{"formula": "HfWS3Se", "sg": "P3m1", "xc": "rVV10", "energy of formation [eV per atom]": -1.01}
{"formula": "ScZrCoZn", "sg": "P4mm", "xc": "HSE06", "remark": "without LO-TO splitting", "top optical phonon [cm⁻¹]": 235}
{"formula": "Ca2Ti2SnSiO10", "sg": "C2", "xc": "AM05+U", "calculated smallest direct gap [eV]": 3.161}
{"formula": "PtRhW", "sg": "Imm2", "xc": "MS-PBEl", "volume [Å³ per atom]": 14.6}